Calculated properties

B3LYP run on Au32TeS15 (space group P-43m) finished: total magnetic moment per atom = 0.00 μB per atom
HSE06+D3 run on SrBi4Te7 (space group P-3m1) finished: total magnetic moment per atom = 0.00 μB per atom
r2SCAN run on CeHf7O16 (space group P-1) finished: total magnetic moment per atom = 0.00 μB per atom
r²SCAN+U run on Li4Cu3Mn3Sn2O16 (space group Cm) finished: total magnetic moment per atom = 0.21 μB per atom
r2SCAN run on Pt7CrN16 (space group R-3) finished: total magnetic moment per atom = 0.12 μB per atom
r2SCAN run on Mo2CrB2 (space group P4/mbm) finished: total magnetic moment per atom = 0.00 μB per atom
r²SCAN+U run on Li3Cr2VO6 (space group C2/m) finished: total magnetic moment per atom = 0.00 μB per atom
r2SCAN run on Ag20Au15Ga (space group Pmm2) finished: total magnetic moment per atom = 0.00 μB per atom
r2SCAN run on RbCO2N6 (space group P-1) finished: total magnetic moment per atom = 0.00 μB per atom
r2SCAN run on TaV5C4 (space group C2/m) finished: total magnetic moment per atom = 0.00 μB per atom
HSE06 run on LaYTe3 (space group Pnma) finished: total magnetic moment per atom = 0.00 μB per atom
r2SCAN run on YSc15Ge16O56 (space group R-3m) finished: total magnetic moment per atom = 0.00 μB per atom
r2SCAN run on La4Sb3S (space group P2/c) finished: total magnetic moment per atom = 0.00 μB per atom
r2SCAN run on Sc16InGe15O56 (space group R-3m) (remark: the magnetic order is undecided) finished: total magnetic moment per atom = 0.01 μB per atom
r²SCAN+rVV10 run on Hf2MoIn (space group Fm-3m) finished: total magnetic moment per atom = 0.00 μB per atom
r2SCAN run on NaYTe4 (space group P4/nbm) finished: total magnetic moment per atom = 0.00 μB per atom
r2SCAN run on Pd2PtP (space group Pnma) finished: total magnetic moment per atom = 0.00 μB per atom
r2SCAN run on Cu2In2SeS3 (space group C2) finished: total magnetic moment per atom = 0.00 μB per atom
r2SCAN run on MgZn3S4 (space group P-43m) finished: total magnetic moment per atom = 0.00 μB per atom
r2SCAN run on ZrSi2 (space group Cmcm) finished: total magnetic moment per atom = 0.00 μB per atom
r2SCAN run on NiAgSn2 (space group P-3m1) finished: total magnetic moment per atom = 0.00 μB per atom
r²SCAN+rVV10 run on kesterite Cu2CdSnSe4 finished: total magnetic moment per atom = 0.00 μB per atom
r2SCAN run on Nd3FeGaSe7 (space group P63) (remark: 4f moments left out; the magnetic order is undecided) finished: total magnetic moment per atom = 0.00 μB per atom
PBEsol run on LaMgPd (space group P-62m) finished: total magnetic moment per atom = 0.00 μB per atom
revTPSS run on BaMg2 (space group P63/mmc) finished: total magnetic moment per atom = 0.00 μB per atom
r2SCAN run on Cu8Sn3VSe4S8 (space group Cm) (remark: the magnetic order is undecided) finished: total magnetic moment per atom = 0.04 μB per atom
r²SCAN+rVV10 run on SrAgTeF (space group P4/nmm) finished: total magnetic moment per atom = 0.00 μB per atom
r²SCAN+rVV10 run on MgCdZn2Te4 (space group I-42m) finished: total magnetic moment per atom = 0.00 μB per atom
r²SCAN+rVV10 run on SrTiSi2O7 (space group Cmcm) finished: total magnetic moment per atom = 0.00 μB per atom
r2SCAN run on BaCaFeN2 (space group C2/m) finished: total magnetic moment per atom = 0.00 μB per atom
r2SCAN run on antiperovskite Fe3CuN finished: total magnetic moment per atom = 1.60 μB per atom
r2SCAN run on Mo3Mn3B8 (space group Pmm2) (remark: the magnetic order is undecided) finished: total magnetic moment per atom = 0.00 μB per atom